formula; space group; system; method; remark; isotropic ¹⁷⁷Hf hyperfine coupling a [MHz]; axial ¹⁷⁷Hf hyperfine coupling b (A∥ = a + 2b) [MHz]
monoclinic HfO2; P21/c; S_O–W_Hf complex, charge +1, spin 1/2, on the O site with 4 Hf at a mean 2.20 Å, about C1 symmetry, nucleus: Hf with 7 O at 2.03 to 2.24 Å, 3.23 Å from the atom with the most spin; PBEsol on HSE06 geometries; "hardly checked against measurements for such a metal; the isotropic part lacks core polarization"; 11.5; 0.60